Computed values

In2BiSbTe4 (space group P2/m) / SOGGA / lowest Γ-point phonon frequency excluding acoustic modes (imaginary reported as negative): 30.33 cm⁻¹
TaVMoRh (space group F-43m) / PET-OMat-S (machine-learned potential) / bulk elastic modulus: 215 GPa
Hg3SeTe2 (space group I-4m2), -0.75% uniaxial strain along [100] / GGA-PBEsol / lowest Γ-point phonon frequency excluding acoustic modes (imaginary reported as negative): 17.87 cm⁻¹
NbBSe (space group R-3m), +0.75% uniaxial strain along [1-100] / r²SCAN+rVV10 / electronic DOS in a window of about ±0.2 eV centered on the Fermi energy: 0.204 states/eV per atom / strain energy: 0.715 meV/atom / stress along the uniaxial loading direction (positive for tension): 1.952 GPa
ZrZn2Si (space group P4/mmm) / PET-OMat-S (machine-learned potential) / lowest Γ-point phonon frequency excluding acoustic modes (imaginary reported as negative): 115.0 cm⁻¹
Nb3IrNi2 (space group P4/mmm), on the lattice of Nb3IrPt2 / vdW-DF2 / electronic DOS in a window of about ±0.2 eV centered on the Fermi energy: 1.154 states/eV per atom
Au2HgGeS2Te2 (space group C2) / MACE-MPA-0 (machine-learned potential) (remark: doubtful: it relaxed to a cell whose proportions differ from the given one's by over 8%) / heat of formation: -0.1 eV/atom
AuAsTe4 (space group C2/m), +0.75% uniaxial strain along [100] / MACE-MPA-0 (machine-learned potential) / V/N: 28 Å³/atom
ordered Cd0.5Hg0.5S (space group I-42d), +1.5% biaxial strain in the (100) plane / GGA-PBEsol / V/N: 25 Å³/atom
Mg2ZnCdS4 (space group I-4) / SCAN+rVV10 / V/N: 22 Å³/atom
stannite Cu2MnSnSe4, +2% biaxial strain in the (001) plane / optB88-vdW / electronic DOS in a window of about ±0.2 eV centered on the Fermi energy: 0.139 states/eV per atom / electron spin polarization in an energy window around EF: 16.76 % / largest on-site spin moment: 4.130 μB
Ti2NbGeSi5 (space group C2) / r²SCAN+SOC / calculated band-gap energy: 0.0 eV
Mg4PdAg (space group P4/mmm) / r²SCAN / phonon contribution to the basal-plane electrical resistivity at 300 K: 4.777 micro-ohm cm / ρc (phonon-limited, 300 K): 5.297 micro-ohm cm / e-ph coupling constant: 0.226 / electronic MFP λe (T = 300 K): 22.36 nm
La3AuIn2 (space group P4/mmm) / r²SCAN / ρ: 7.897 g/cm³ / mean NN distance: 3.351 Å / cell parameter a: 3.771 Å / c-axis lattice parameter: 12.47 Å / average nearest-neighbor distance at the 14-coordinate In site: 3.648 Å
ScHfZr3 (space group Cm) / vdW-DF2 / V/N: 24 Å³/atom
TiNbO4 (space group I-4m2), +1% uniaxial strain along [001] / r²SCAN / calculated band-gap energy: 0.0 eV